Relaxed structures from a DFT study of the reaction N-H* + Ti(OEt)4 → N-Ti(OEt)3* + EtOH (first ligand exchange) on β-Si3N4(0001) with 6.0 NH2 and 6.0 NH per nm²

They can include metastable forms, forms that only their symmetry keeps from distorting, and reference structures, such as a clean host or a free molecule. Many lattices were held, and may come from another functional. Learned potentials proposed many of the starting structures, and made any amorphous part.

A slab (8 C, 65 H, 69 N, 4 O, 45 Si and 1 Ti atoms), relaxed in r2SCAN+rVV10 with the first 60 atoms held:
192
Lattice="13.1581 0 0 -6.5791 11.3953 0 0 0 27.5" pbc="T T F"
H 10.907 0.976 6
H 6.859 1.361 6
H 1.971 1.461 6
H 4.328 4.775 6
H 0.28 5.159 6
H 8.55 5.26 6
H -2.251 8.573 6
H 6.859 8.958 6
H 1.971 9.058 6
H 4.546 1.866 6.36
H -0.657 2.727 6.36
H 9.268 3.005 6.359
H -2.033 5.664 6.36
H 5.922 6.525 6.36
H 2.69 6.803 6.359
H 4.546 9.463 6.36
H -0.657 10.323 6.36
H -3.89 10.602 6.359
N 8.772 0 7.197
Si 10.487 0.212 7.197
Si 7.731 1.378 7.197
Si 1.52 2.207 7.197
N -0.203 2.392 7.197
N 4.609 2.426 7.197
N 8.752 2.779 7.197
N 2.193 3.798 7.197
Si 3.908 4.011 7.197
Si 1.152 5.177 7.197
Si 8.099 6.006 7.197
N -1.97 6.225 7.197
N 6.376 6.19 7.197
N 2.173 6.577 7.197
N -4.386 7.597 7.197
Si -2.672 7.809 7.197
Si 7.731 8.975 7.197
Si 1.52 9.804 7.197
N -0.203 9.989 7.197
N 4.609 10.023 7.197
N -4.406 10.375 7.197
N 4.386 0 8.649
N 10.985 1.02 8.649
N 1.97 1.372 8.649
N 6.782 1.406 8.649
Si 5.059 1.591 8.649
Si -1.152 2.42 8.649
Si 9.251 3.586 8.649
N -2.193 3.798 8.649
N 4.406 4.818 8.649
N 0.203 5.205 8.649
N 8.549 5.171 8.649
Si -1.52 5.39 8.649
Si 5.427 6.218 8.649
Si 2.672 7.384 8.649
N 4.386 7.597 8.649
N -2.173 8.617 8.649
N 1.97 8.969 8.649
N 6.782 9.003 8.649
Si 5.059 9.188 8.649
Si -1.152 10.017 8.649
Si -3.908 11.183 8.649
Si 10.491 0.198 10.094
Si 7.737 1.386 10.101
Si 1.507 2.209 10.101
N -0.219 2.391 10.093
N 4.619 2.414 10.095
N 8.762 2.79 10.101
N 2.193 3.799 10.13
Si 3.914 3.998 10.102
Si 1.16 5.19 10.101
Si 8.085 6.009 10.101
N -1.962 6.212 10.095
N 6.36 6.189 10.095
N 2.181 6.591 10.095
N -4.386 7.598 10.129
Si -2.665 7.799 10.102
Si 7.738 8.988 10.102
Si 1.504 9.803 10.103
N -0.22 9.989 10.093
N 4.62 10.011 10.098
N -4.4 10.39 10.094
N 2.194 11.393 10.127
N 10.986 1.007 11.547
N 4.384 0.004 11.644
N 1.95 1.375 11.554
N 6.797 1.405 11.552
Si 5.078 1.588 11.556
Si -1.161 2.413 11.552
Si 9.246 3.606 11.559
N 4.408 4.802 11.556
N 0.216 5.215 11.555
N 8.538 5.182 11.556
Si -1.502 5.39 11.556
Si 5.412 6.206 11.554
Si 2.663 7.402 11.559
N 4.384 7.597 11.65
N -2.169 8.602 11.554
N 1.949 8.975 11.557
N 6.796 9.017 11.557
Si 5.077 9.18 11.559
Si -1.165 10.01 11.553
Si -3.912 11.199 11.554
N -2.192 3.802 11.656
N -0.155 2.425 12.934
N 4.571 2.457 12.937
N 8.733 2.725 12.932
N 6.417 6.214 12.936
N -2.013 6.257 12.937
N 2.168 6.522 12.936
N -0.164 10.023 12.932
N 4.574 10.049 12.944
N -4.405 10.326 12.936
Si 10.458 0.201 12.979
Si 7.709 1.359 13.027
Si 1.543 2.206 13.018
Si 3.899 4.027 13.021
Si 1.146 5.159 13.018
Si 8.11 6.017 13.013
Si -2.679 7.831 13.019
Si 7.723 8.965 13.023
Si 1.525 9.794 13.028
N 2.194 3.796 13.182
N -4.382 7.6 13.176
N 2.19 11.394 13.172
H 4.176 1.824 13.632
H -0.462 3.133 13.605
H -2.404 5.62 13.629
H 2.914 6.498 13.632
H 6.081 6.899 13.616
H -3.647 10.28 13.618
H -0.502 10.694 13.624
H 4.177 9.435 13.657
H 9.179 3.019 13.793
N 6.735 1.28 14.436
N 2.094 1.374 14.425
H 10.893 1.995 14.441
N 4.333 4.931 14.428
N 0.136 5.077 14.423
N 8.641 5.19 14.44
N -2.244 8.731 14.426
N 6.741 8.877 14.429
N 2.06 8.969 14.429
H 12.08 0.902 14.452
N 11.062 0.992 14.456
H 1.804 0.414 14.557
H 6.086 2.031 14.619
H 5.312 5.142 14.564
H -0.509 5.843 14.57
H 1.723 8.028 14.58
H -1.266 8.942 14.577
H 8.15 4.354 14.731
H 6.044 9.575 14.655
H 8.759 5.801 15.239
H 7.254 1.006 15.264
H 2.03 1.902 15.285
H 3.901 4.608 15.284
H 0.633 4.852 15.275
H -2.705 8.45 15.281
H 7.21 8.544 15.261
H 2.04 9.528 15.277
H 4.354 8.168 15.743
H 10.451 4.113 16.096
O 4.386 10.172 16.141
Ti 10.208 0.466 16.408
O 9.606 2.261 16.375
C 4.478 8.851 16.598
H -6.338 11.161 16.612
O 1.927 11.222 16.757
C 10.112 3.452 16.911
H 5.495 8.678 16.992
H 8.154 4.35 17.147
H 2.44 8.635 17.299
H 0.69 1.292 17.406
H 7.44 1.45 17.44
H -0.018 11.3 17.356
H 10.986 3.229 17.544
C 0.419 0.246 17.58
C 7.524 0.366 17.618
C 9.054 4.16 17.741
C 3.458 8.51 17.67
O 11.255 0.868 17.858
H 3.589 7.471 17.99
H 9.43 5.115 18.123
H -5.316 11.141 18.065
C 12.329 0.165 18.44
H 3.573 9.159 18.544
H 8.766 3.538 18.594
H 5.474 10.509 18.601
C 7.854 0.109 19.075
H 8.814 0.569 19.331
H 1.344 10.432 19.272
H 12.521 0.608 19.427
H 7.082 0.533 19.724

A slab (8 C, 65 H, 69 N, 4 O, 45 Si and 1 Ti atoms), relaxed in r2SCAN+rVV10 with the first 60 atoms held:
192
Lattice="13.1581 0 0 -6.5791 11.3953 0 0 0 27.5" pbc="T T F"
H 10.907 0.976 6
H 6.859 1.361 6
H 1.971 1.461 6
H 4.328 4.775 6
H 0.28 5.159 6
H 8.55 5.26 6
H -2.251 8.573 6
H 6.859 8.958 6
H 1.971 9.058 6
H 4.546 1.866 6.36
H -0.657 2.727 6.36
H 9.268 3.005 6.359
H -2.033 5.664 6.36
H 5.922 6.525 6.36
H 2.69 6.803 6.359
H 4.546 9.463 6.36
H -0.657 10.323 6.36
H -3.89 10.602 6.359
N 8.772 0 7.197
Si 10.487 0.212 7.197
Si 7.731 1.378 7.197
Si 1.52 2.207 7.197
N -0.203 2.392 7.197
N 4.609 2.426 7.197
N 8.752 2.779 7.197
N 2.193 3.798 7.197
Si 3.908 4.011 7.197
Si 1.152 5.177 7.197
Si 8.099 6.006 7.197
N -1.97 6.225 7.197
N 6.376 6.19 7.197
N 2.173 6.577 7.197
N -4.386 7.597 7.197
Si -2.672 7.809 7.197
Si 7.731 8.975 7.197
Si 1.52 9.804 7.197
N -0.203 9.989 7.197
N 4.609 10.023 7.197
N -4.406 10.375 7.197
N 4.386 0 8.649
N 10.985 1.02 8.649
N 1.97 1.372 8.649
N 6.782 1.406 8.649
Si 5.059 1.591 8.649
Si -1.152 2.42 8.649
Si 9.251 3.586 8.649
N -2.193 3.798 8.649
N 4.406 4.818 8.649
N 0.203 5.205 8.649
N 8.549 5.171 8.649
Si -1.52 5.39 8.649
Si 5.427 6.218 8.649
Si 2.672 7.384 8.649
N 4.386 7.597 8.649
N -2.173 8.617 8.649
N 1.97 8.969 8.649
N 6.782 9.003 8.649
Si 5.059 9.188 8.649
Si -1.152 10.017 8.649
Si -3.908 11.183 8.649
N 8.774 0 10.129
Si 10.494 0.2 10.104
Si 7.738 1.387 10.101
Si 1.505 2.208 10.101
N -0.22 2.393 10.095
N 4.617 2.414 10.095
N 8.761 2.791 10.093
N 2.192 3.799 10.132
Si 3.913 3.998 10.102
Si 1.159 5.189 10.101
Si 8.086 6.008 10.1
N -1.962 6.211 10.095
N 6.361 6.188 10.094
N 2.181 6.59 10.095
N -4.385 7.598 10.129
Si -2.665 7.798 10.102
Si 7.738 8.987 10.101
Si 1.506 9.805 10.102
N -0.219 9.99 10.093
N 4.618 10.01 10.095
N -4.4 10.39 10.094
N 4.384 0.003 11.646
N 10.993 1.002 11.561
N 1.952 1.377 11.554
N 6.795 1.416 11.552
Si 5.077 1.589 11.557
Si -1.163 2.407 11.557
Si 9.244 3.602 11.551
N 4.41 4.801 11.556
N 0.215 5.216 11.556
N 8.536 5.177 11.553
Si -1.504 5.387 11.557
Si 5.416 6.204 11.555
Si 2.666 7.401 11.557
N 4.386 7.592 11.647
N -2.168 8.603 11.554
N 1.952 8.973 11.554
N 6.795 9.012 11.553
Si 5.074 9.179 11.555
Si -1.163 10.009 11.555
Si -3.912 11.199 11.555
N -2.194 3.799 11.658
N -0.153 2.43 12.941
N 4.571 2.457 12.94
N 8.736 2.729 12.929
N 6.422 6.211 12.938
N -2.012 6.257 12.939
N 2.168 6.528 12.941
N -0.158 10.02 12.933
N 4.566 10.041 12.933
N -4.411 10.325 12.936
Si 10.483 0.216 13.028
Si 7.718 1.354 13.018
Si 1.545 2.211 13.016
Si 3.902 4.027 13.02
Si 1.147 5.162 13.016
Si 8.117 6.008 13.015
Si -2.682 7.83 13.017
Si 7.721 8.961 13.017
Si 1.537 9.806 13.018
N 8.778 -0.001 13.167
N 2.196 3.801 13.182
N -4.386 7.597 13.176
H 4.175 1.822 13.634
H 9.474 2.718 13.625
H -0.467 3.143 13.602
H -2.442 5.625 13.616
H 2.917 6.497 13.633
H 6.087 6.898 13.616
H 4.184 9.417 13.644
H -3.654 10.282 13.62
H -0.493 10.697 13.621
N 6.744 1.268 14.436
H 11.983 1.29 14.362
N 2.104 1.378 14.422
N 4.339 4.932 14.43
N 0.136 5.082 14.423
N 8.683 5.183 14.43
N -2.248 8.737 14.421
N 6.734 8.874 14.428
N 2.07 8.986 14.437
N 10.997 1.022 14.47
H 1.781 0.43 14.561
H 6.105 2.027 14.624
H 8.358 4.241 14.603
H 5.324 5.125 14.557
H -0.519 5.843 14.554
H 1.715 8.052 14.595
H -1.272 8.953 14.57
H 6.059 9.601 14.63
H 7.286 1.006 15.252
H 2.032 1.918 15.275
H 10.429 2.609 15.35
H 3.919 4.585 15.283
H 0.637 4.875 15.278
H 8.634 5.743 15.272
H -2.713 8.463 15.276
H 7.227 8.591 15.264
H 2.014 9.56 15.272
H 4.246 8.112 15.838
O 10.03 2.754 16.236
H -2.367 4.67 16.223
Ti 10.567 0.411 16.285
O 4.511 10.083 16.281
O 8.789 0.263 16.709
C 4.457 8.746 16.71
H -6.006 10.882 16.682
C 10.719 3.818 16.908
H 5.451 8.462 17.086
H -1.428 3.484 17.17
H 1.236 1.002 17.321
H 2.417 8.807 17.422
H 6.941 0.465 17.541
H 7.925 1.942 17.511
C 0.771 0.052 17.598
O 11.711 1.025 17.572
C 7.958 0.857 17.685
C 3.41 8.535 17.786
H 8.924 4.499 17.887
C 9.937 4.177 18.147
H 3.393 7.485 18.092
H -5.098 10.884 18.21
C 12.638 0.296 18.353
H -2.727 4.988 18.688
H 3.628 9.148 18.666
H 5.616 10.733 18.66
H 9.864 3.315 18.816
C 8.433 0.563 19.095
H 9.457 0.925 19.236
H -0.325 0.875 19.267
H 1.839 10.884 19.293
H 7.788 1.058 19.827

A slab (8 C, 65 H, 69 N, 4 O, 45 Si and 1 Ti atoms), relaxed in r2SCAN+rVV10 with the first 60 atoms held:
192
Lattice="13.1581 0 0 -6.5791 11.3953 0 0 0 27.5" pbc="T T F"
H 10.907 0.976 6
H 6.859 1.361 6
H 1.971 1.461 6
H 4.328 4.775 6
H 0.28 5.159 6
H 8.55 5.26 6
H -2.251 8.573 6
H 6.859 8.958 6
H 1.971 9.058 6
H 4.546 1.866 6.36
H -0.657 2.727 6.36
H 9.269 3.005 6.359
H -2.033 5.664 6.36
H 5.922 6.525 6.36
H 2.689 6.803 6.359
H 4.546 9.463 6.36
H -0.657 10.323 6.36
H -3.89 10.602 6.359
N 8.772 0 7.197
Si 10.487 0.212 7.197
Si 7.731 1.379 7.197
Si 1.52 2.207 7.197
N -0.203 2.392 7.197
N 4.609 2.426 7.197
N 8.752 2.779 7.197
N 2.193 3.798 7.197
Si 3.908 4.011 7.197
Si 1.152 5.177 7.197
Si 8.099 6.006 7.197
N -1.97 6.225 7.197
N 6.376 6.191 7.197
N 2.173 6.577 7.197
N -4.386 7.597 7.197
Si -2.672 7.809 7.197
Si 7.731 8.975 7.197
Si 1.52 9.804 7.197
N -0.203 9.989 7.197
N 4.609 10.023 7.197
N -4.406 10.375 7.197
N 4.386 0 8.649
N 10.985 1.02 8.649
N 1.97 1.372 8.649
N 6.783 1.406 8.649
Si 5.059 1.591 8.649
Si -1.152 2.42 8.649
Si 9.251 3.586 8.649
N -2.193 3.799 8.649
N 4.406 4.818 8.649
N 0.203 5.205 8.649
N 8.549 5.171 8.649
Si -1.52 5.389 8.649
Si 5.427 6.218 8.649
Si 2.672 7.384 8.649
N 4.386 7.597 8.649
N -2.173 8.617 8.649
N 1.97 8.969 8.649
N 6.782 9.003 8.649
Si 5.059 9.188 8.649
Si -1.152 10.017 8.649
Si -3.908 11.183 8.649
N 8.771 0 10.123
Si 10.49 0.204 10.103
Si 7.738 1.392 10.103
Si 1.504 2.207 10.102
N -0.22 2.389 10.096
N 4.618 2.41 10.096
N 8.76 2.793 10.092
N 2.193 3.797 10.13
Si 3.915 3.995 10.101
Si 1.16 5.186 10.099
Si 8.087 6.006 10.101
N -1.961 6.213 10.093
N 6.361 6.19 10.094
N 2.181 6.589 10.091
N -4.385 7.596 10.129
Si -2.665 7.797 10.101
Si 7.74 8.985 10.1
Si 1.506 9.807 10.095
N -0.22 9.987 10.097
N 4.617 10.011 10.1
N -4.399 10.389 10.095
Si 2.67 7.397 11.548
N 1.956 8.974 11.548
N 10.978 1.009 11.556
N 1.95 1.376 11.557
N 6.801 1.42 11.557
Si 5.085 1.588 11.56
Si -1.166 2.406 11.558
Si 9.248 3.601 11.553
N -2.192 3.799 11.644
N 4.411 4.799 11.554
N 0.214 5.216 11.551
N 8.534 5.176 11.553
Si -1.505 5.384 11.552
Si 5.418 6.202 11.554
N 4.389 7.594 11.65
N -2.173 8.599 11.557
N 6.8 9.004 11.557
Si 5.08 9.181 11.555
Si -1.167 10.003 11.557
Si -3.91 11.201 11.555
N 4.388 0.001 11.653
N -0.161 2.417 12.941
N 4.565 2.454 12.94
N 8.752 2.731 12.93
N -2.015 6.249 12.934
N 6.424 6.213 12.935
N 2.185 6.508 12.925
N -0.164 9.994 12.944
N 4.584 10.066 12.929
N -4.405 10.326 12.939
Si 10.478 0.236 13.029
Si 7.726 1.372 13.034
Si 1.533 2.208 13.019
Si 3.897 4.023 13.016
Si 1.141 5.154 13.012
Si 8.119 6 13.02
Si -2.677 7.82 13.022
Si 7.735 8.958 13.013
Si 1.528 9.829 12.993
N 2.192 3.796 13.177
N 8.772 7.591 13.181
N 2.195 11.393 13.155
H 4.135 1.823 13.617
H 9.482 2.71 13.643
H -0.503 3.088 13.632
H -2.425 5.614 13.621
H 2.946 6.434 13.604
H 6.055 6.85 13.638
H -3.644 10.272 13.618
H -0.531 10.613 13.664
H 4.638 9.528 13.784
H 1.516 7.962 14.311
N 2.106 1.382 14.427
N 4.331 4.936 14.421
N 0.142 5.106 14.421
N 8.674 5.172 14.428
N -2.262 8.712 14.439
N 1.912 8.897 14.437
N 10.903 1.102 14.452
N 6.818 1.357 14.469
H -0.517 5.869 14.511
H 2.917 8.735 14.488
N 6.752 8.929 14.452
H 1.807 0.426 14.564
H 11.878 1.33 14.592
H 6.028 1.96 14.625
H 8.355 4.225 14.586
H 5.317 5.086 14.587
H -1.3 8.933 14.662
H 6.324 9.806 14.725
H 6.938 0.613 15.143
H 7.249 8.542 15.246
H 10.482 0.697 15.283
H 2.035 1.919 15.282
H 3.858 4.647 15.268
H 0.684 5.017 15.273
H 8.66 5.716 15.28
H -2.763 8.422 15.268
H 4.499 0.226 15.77
O 3.437 9.978 16.344
O 0.206 10.355 16.326
Ti 1.709 9.306 16.648
O 1.446 7.474 16.675
H -1.1 6.646 16.817
H 5.272 8.098 16.755
H -2.484 10.245 16.799
H 5.322 10.616 16.788
C -2.004 11.227 16.787
C -0.559 11.129 17.234
H 6.457 0.742 17.302
C 4.503 10.047 17.258
H 1.101 5.613 17.435
H 4.02 0.496 17.457
C 4.995 8.664 17.65
C 0.881 6.666 17.673
C -0.62 6.872 17.773
H -0.839 7.913 18.031
H 4.203 8.111 18.167
H 4.201 10.609 18.156
H -0.5 10.685 18.237
H 5.864 8.727 18.313
O 1.742 9.526 18.436
H -1.054 6.225 18.543
H 1.357 6.882 18.642
C 1.97 9.795 19.787
H 2.076 10.881 19.925
H 2.924 9.337 20.09
H -0.105 9.736 20.384
H 0.738 8.187 20.543
C 0.844 9.269 20.658
H 1.044 9.488 21.711

A slab (8 C, 65 H, 69 N, 4 O, 45 Si and 1 Ti atoms), relaxed in r2SCAN+rVV10 with the first 60 atoms held:
192
Lattice="13.1581 0 0 -6.5791 11.3953 0 0 0 27.5" pbc="T T F"
H 10.907 0.976 6
H 6.859 1.361 6
H 1.971 1.461 6
H 4.328 4.775 6
H 0.28 5.159 6
H 8.55 5.26 6
H -2.251 8.573 6
H 6.859 8.958 6
H 1.971 9.058 6
H 4.546 1.866 6.36
H -0.657 2.727 6.36
H 9.269 3.005 6.359
H -2.033 5.664 6.36
H 5.922 6.525 6.36
H 2.689 6.803 6.359
H 4.546 9.463 6.36
H -0.657 10.323 6.36
H -3.89 10.602 6.359
N 8.772 0 7.197
Si 10.487 0.212 7.197
Si 7.731 1.379 7.197
Si 1.52 2.207 7.197
N -0.203 2.392 7.197
N 4.609 2.426 7.197
N 8.752 2.779 7.197
N 2.193 3.798 7.197
Si 3.908 4.011 7.197
Si 1.152 5.177 7.197
Si 8.099 6.006 7.197
N -1.97 6.225 7.197
N 6.376 6.191 7.197
N 2.173 6.577 7.197
N -4.386 7.597 7.197
Si -2.672 7.809 7.197
Si 7.731 8.975 7.197
Si 1.52 9.804 7.197
N -0.203 9.989 7.197
N 4.609 10.023 7.197
N -4.406 10.375 7.197
N 4.386 0 8.649
N 10.985 1.02 8.649
N 1.97 1.372 8.649
N 6.783 1.406 8.649
Si 5.059 1.591 8.649
Si -1.152 2.42 8.649
Si 9.251 3.586 8.649
N -2.193 3.799 8.649
N 4.406 4.818 8.649
N 0.203 5.205 8.649
N 8.549 5.171 8.649
Si -1.52 5.389 8.649
Si 5.427 6.218 8.649
Si 2.672 7.384 8.649
N 4.386 7.597 8.649
N -2.173 8.617 8.649
N 1.97 8.969 8.649
N 6.782 9.003 8.649
Si 5.059 9.188 8.649
Si -1.152 10.017 8.649
Si -3.908 11.183 8.649
Si 10.491 0.201 10.099
Si 7.737 1.386 10.102
Si 1.506 2.209 10.099
N -0.22 2.391 10.094
N 4.619 2.414 10.093
N 8.762 2.79 10.1
N 2.193 3.799 10.13
Si 3.914 3.998 10.1
Si 1.161 5.192 10.101
Si 8.087 6.008 10.1
N -1.961 6.212 10.094
N 6.361 6.189 10.093
N 2.182 6.593 10.096
N -4.384 7.597 10.127
Si -2.664 7.798 10.101
Si 7.74 8.985 10.101
Si 1.504 9.803 10.105
N -0.22 9.99 10.091
N 4.621 10.012 10.098
N -4.401 10.389 10.093
N 2.194 11.394 10.127
N 4.38 0.003 11.641
N 10.983 1.008 11.557
N 1.949 1.376 11.551
N 6.797 1.406 11.553
Si 5.079 1.586 11.553
Si -1.162 2.409 11.555
Si 9.248 3.603 11.558
N 4.411 4.802 11.552
N 0.217 5.217 11.555
N 8.542 5.181 11.554
Si -1.501 5.388 11.555
Si 5.414 6.206 11.552
Si 2.663 7.409 11.559
N 4.386 7.597 11.65
N -2.17 8.602 11.553
N 1.948 8.979 11.56
N 6.8 9.007 11.557
Si 5.082 9.18 11.555
Si -1.166 10.011 11.55
Si -3.914 11.199 11.554
N -2.19 3.8 11.655
N -0.153 2.423 12.939
N 4.565 2.454 12.932
N 8.734 2.724 12.929
N 6.422 6.212 12.932
N -2.011 6.255 12.937
N 2.18 6.518 12.937
N -0.165 10.026 12.922
N 4.597 10.061 12.934
N -4.411 10.328 12.94
Si 10.467 0.205 13.004
Si 7.711 1.354 13.03
Si 1.546 2.21 13.012
Si 3.901 4.025 13.014
Si 1.148 5.161 13.015
Si 8.116 6.016 13.008
Si -2.674 7.83 13.019
Si 7.724 8.962 13.025
Si 1.52 9.802 13.041
N 8.778 0 13.177
N 2.196 3.799 13.179
N -4.379 7.599 13.178
H 4.153 1.819 13.617
H -0.465 3.127 13.611
H -2.399 5.618 13.631
H 2.945 6.46 13.611
H 6.083 6.892 13.615
H -3.649 10.279 13.619
H -0.513 10.664 13.64
H 4.375 9.467 13.727
H 9.219 2.981 13.779
H 12.109 0.96 14.411
N 6.724 1.295 14.437
N 2.118 1.38 14.41
N 4.338 4.934 14.42
N 0.142 5.082 14.424
N 8.64 5.182 14.437
N -2.231 8.727 14.425
N 6.752 8.861 14.446
N 11.09 0.947 14.496
H 6.044 2.036 14.54
H 1.785 7.995 14.527
N 1.884 8.999 14.498
H 1.836 0.421 14.56
H 10.819 1.926 14.572
H 5.32 5.134 14.556
H -0.498 5.853 14.567
H -1.251 8.927 14.579
H 8.142 4.337 14.69
H 6.088 9.57 14.731
H 2.675 9.329 15.04
H 8.714 5.785 15.247
H 7.232 8.476 15.248
H 7.305 1.205 15.267
H 2.107 1.916 15.266
H 3.901 4.618 15.275
H 0.65 4.874 15.274
H -2.687 8.438 15.281
O 4.283 10.013 15.933
H 4.519 7.984 16
O 9.217 1.764 16.141
H 0.086 2.067 16.402
H 10.188 4.224 16.39
Ti 10.4 0.339 16.584
H -5.728 11.091 16.646
H 7.873 3.208 16.678
C 4.298 8.812 16.692
H 0.965 9.322 16.919
C 8.785 2.73 17.076
H 3.3 8.636 17.116
C 9.853 3.782 17.333
H 1.997 0.796 17.439
C -0.038 1.529 17.356
H 6.329 8.996 17.417
H 7.383 0.326 17.546
C 0.975 0.406 17.468
O 11.809 1.038 17.451
H 10.715 3.331 17.83
C 5.321 8.84 17.81
O 2.737 11.139 17.918
H 8.504 2.256 18.028
H 9.462 4.579 17.975
C 0.846 9.613 17.967
H 0.113 2.26 18.164
H -0.219 9.564 18.219
C 1.362 11.023 18.189
H 5.307 7.892 18.357
H -5.741 11.264 18.409
H 5.101 9.647 18.514
H 1.381 8.902 18.601
H 1.194 11.329 19.232

A slab (8 C, 65 H, 69 N, 4 O, 45 Si and 1 Ti atoms), relaxed in r2SCAN+rVV10 with the first 60 atoms held:
192
Lattice="13.1581 0 0 -6.5791 11.3953 0 0 0 27.5" pbc="T T F"
H 10.907 0.976 6
H 6.859 1.361 6
H 1.971 1.461 6
H 4.328 4.775 6
H 0.28 5.159 6
H 8.55 5.26 6
H -2.251 8.573 6
H 6.859 8.958 6
H 1.971 9.058 6
H 4.546 1.866 6.36
H -0.657 2.727 6.36
H 9.269 3.005 6.359
H -2.033 5.664 6.36
H 5.922 6.525 6.36
H 2.689 6.803 6.359
H 4.546 9.463 6.36
H -0.657 10.323 6.36
H -3.89 10.602 6.359
N 8.772 0 7.197
Si 10.487 0.212 7.197
Si 7.731 1.379 7.197
Si 1.52 2.207 7.197
N -0.203 2.392 7.197
N 4.609 2.426 7.197
N 8.752 2.779 7.197
N 2.193 3.798 7.197
Si 3.908 4.011 7.197
Si 1.152 5.177 7.197
Si 8.099 6.006 7.197
N -1.97 6.225 7.197
N 6.376 6.191 7.197
N 2.173 6.577 7.197
N -4.386 7.597 7.197
Si -2.672 7.809 7.197
Si 7.731 8.975 7.197
Si 1.52 9.804 7.197
N -0.203 9.989 7.197
N 4.609 10.023 7.197
N -4.406 10.375 7.197
N 4.386 0 8.649
N 10.985 1.02 8.649
N 1.97 1.372 8.649
N 6.783 1.406 8.649
Si 5.059 1.591 8.649
Si -1.152 2.42 8.649
Si 9.251 3.586 8.649
N -2.193 3.799 8.649
N 4.406 4.818 8.649
N 0.203 5.205 8.649
N 8.549 5.171 8.649
Si -1.52 5.389 8.649
Si 5.427 6.218 8.649
Si 2.672 7.384 8.649
N 4.386 7.597 8.649
N -2.173 8.617 8.649
N 1.97 8.969 8.649
N 6.782 9.003 8.649
Si 5.059 9.188 8.649
Si -1.152 10.017 8.649
Si -3.908 11.183 8.649
N 8.771 0.001 10.129
Si 10.491 0.204 10.104
Si 7.738 1.393 10.103
Si 1.505 2.208 10.101
N -0.219 2.388 10.093
N 4.619 2.412 10.094
N 8.762 2.791 10.092
N 2.193 3.798 10.129
Si 3.913 3.996 10.1
Si 1.16 5.189 10.101
Si 8.087 6.005 10.101
N -1.961 6.213 10.092
N 6.361 6.189 10.094
N 2.18 6.593 10.095
N -4.385 7.596 10.127
Si -2.664 7.797 10.101
Si 7.74 8.985 10.098
Si 1.506 9.807 10.098
N -0.219 9.987 10.097
N 4.613 10.009 10.099
N -4.4 10.39 10.094
N 4.388 0.002 11.647
N 10.981 1.005 11.558
N 1.951 1.378 11.556
N 6.8 1.425 11.558
Si 5.081 1.589 11.558
Si -1.164 2.406 11.555
Si 9.254 3.6 11.552
N -2.187 3.8 11.638
N 4.406 4.802 11.553
N 0.218 5.224 11.553
N 8.531 5.171 11.552
Si -1.502 5.386 11.552
Si 5.417 6.201 11.553
Si 2.668 7.398 11.556
N -2.17 8.598 11.556
N 1.956 8.977 11.558
N 6.796 9.006 11.551
Si 5.076 9.178 11.554
Si -1.168 10.004 11.559
Si -3.91 11.203 11.553
N 4.387 7.591 11.65
N -0.157 2.426 12.934
N 4.551 2.456 12.93
N 8.778 2.719 12.928
N -2.011 6.25 12.934
N 6.424 6.21 12.935
N 2.173 6.53 12.944
N -0.167 10.004 12.946
N 4.56 10.053 12.926
N -4.405 10.325 12.933
Si 10.483 0.235 13.035
Si 7.723 1.379 13.032
Si 1.537 2.212 13.019
Si 3.892 4.026 13.015
Si 1.138 5.164 13.019
Si 8.12 5.999 13.016
Si -2.677 7.82 13.022
Si 7.737 8.955 13.002
Si 1.52 9.834 12.995
N 8.773 0.002 13.189
N 2.188 3.805 13.181
N 8.772 7.589 13.166
H 4.151 1.822 13.624
H 9.523 2.684 13.626
H -0.497 3.108 13.615
H -2.426 5.616 13.619
H 2.939 6.445 13.616
H 6.064 6.86 13.631
H -3.642 10.266 13.61
H -0.51 10.645 13.663
H 4.616 9.516 13.782
N 2.1 1.38 14.425
N 6.726 1.35 14.415
N 4.332 4.936 14.423
N 0.136 5.093 14.422
N 8.68 5.171 14.421
N -2.284 8.706 14.436
N 6.75 8.923 14.43
N 10.946 1.093 14.45
H 11.925 1.345 14.507
H 6.043 2.088 14.513
H 1.326 8.085 14.489
N 1.868 8.951 14.508
H 1.805 0.421 14.551
H 8.368 4.222 14.576
H 5.319 5.1 14.57
H -0.544 5.826 14.565
H 2.841 8.653 14.554
H -1.342 8.96 14.713
H 6.314 9.798 14.695
H -2.845 8.476 15.245
H 7.238 8.547 15.235
H 10.653 0.594 15.289
H 7.187 1.138 15.296
H 2.032 1.907 15.286
H 3.889 4.61 15.273
H 0.618 4.861 15.281
H 8.675 5.708 15.279
H -1.863 11.062 15.605
H 9.277 2.667 16.009
O -0.176 10.032 16.152
H 4.951 8.608 16.257
O 3.576 10.135 16.342
Ti 1.679 10.041 16.44
C -1.25 10.871 16.499
H 6.135 10.833 16.611
H -0.224 7.345 16.698
H 5.722 0.444 16.841
O 8.144 0.419 16.963
C 4.575 9.366 16.963
C 8.96 2.68 17.055
H 7.939 3.07 17.113
H 1.107 6.297 17.24
H -2.424 9.247 17.332
C 5.727 10.239 17.435
H 10.058 0.889 17.549
C 9.033 1.28 17.636
H 9.623 3.356 17.603
C 0.276 6.925 17.576
C -2.114 10.264 17.592
H -3.013 10.871 17.741
O 1.744 8.833 17.791
H 4.144 8.822 17.817
H 6.535 9.627 17.852
H -0.439 6.297 18.116
H 5.389 10.932 18.21
C 0.791 8.042 18.464
H -1.574 10.22 18.541
H 8.775 1.294 18.705
H -0.043 8.671 18.798
H 1.273 7.627 19.359
